We ran rev-vdW-DF2 on the band of the torsion of OH bonded to Si (2 modes per cell) at the reacting site after the step O-SiH2I* + H2O → O-SiH2(OH)* + HI (earlier: SiH2I2 binds at O-H and loses I as HI) on hydroxylated α-cristobalite SiO2(101) (single silanols, 4.9 OH/nm²) (lateral cell size 1.6 nm²) (remark: not checked against measurements; the product may have lower forms; less sure, as it couples to atoms that were held) and found that its per-cell infrared absorption intensity for light polarized normal to the surface is 44 km/mol.
We ran r2SCAN+rVV10 on the band of the rock of SiH3 bonded to Si (2 modes per cell) at the reacting site after the step Si2H6(g) → Si2H5* + H* (at the two atoms of one dimer (bare Si and bare Ge)) on (001) face of silicon (2×1 structure, rest of the surface covered with H) (lateral cell size 2.4 nm²) (remark: not checked against measurements; this method's intensities are noisy on Si and Ge, and weak ones by twofold or more; the product may have lower forms) and found that its per-cell infrared absorption intensity for light polarized normal to the surface is 9.7 km/mol.